{"formula": "monoclinic (P21/c) Hf0.5Zr0.5O2 with Cr on 6.25% of the cation sites and compensating vacancies on 1.56% of the O sites", "case": "stress-free, one quasi-random Hf15Zr15Cr2O63 cell", "xc": "HSE06 on r2SCAN+rVV10 geometries", "remark": "not checked against measurements", "energy relative to the polar orthorhombic Pca2_1 phase [meV per formula unit]": -66.4}
{"formula": "Si-rich hydrogenated amorphous silicon nitride (a-SiN:H, 13 at.% H, Si52N56H16 supercell)", "case": "reaction Si-Si + H2O → Si-OH + H-Si of one molecule with one Si-Si bond, at one 2.6 Å bond picked for a low transition state, with the attacked Si bonded to 2 N and 2 Si, and the leaving Si to 1 N and 3 Si at angles of 109°, 112° and 126° to the bond, before the molecule comes", "xc": "r2SCAN+rVV10", "remark": "the glass is a bond-switching model", "net charge on the attacked Si by Bader partitioning [e]": 1.58, "net atomic charge of the leaving Si from Bader analysis [e]": 0.91}
{"formula": "interstitial B at the (110) twin boundary in MnP-type NiSi", "case": "1.47 solute atoms per nm²", "xc": "r2SCAN + Landauer transport", "remark": "this method missed its lab check on pure metals' clean boundaries; may not be converged", "added area-specific resistance vs. the undoped boundary [fΩ m²]": 0.050, "resistance-area product [fΩ m²]": 1.22, "mean electron reflection probability [%]": 42.5, "G/A (Landauer) [×10¹⁵ S/m²]": 0.3481}
{"formula": "hexagonal NTa", "sg": "P-6m2", "case": "WC-type, equibiaxial tensile strain in the (0001) plane, relaxed along the plane normal", "xc": "RPBE", "remark": "not checked against measurements; in r2SCAN an instability sets in before the peak", "theoretical biaxial strength at the first true-stress peak [GPa]": 60.7, "nominal equibiaxial strain at the stress maximum [%]": 20}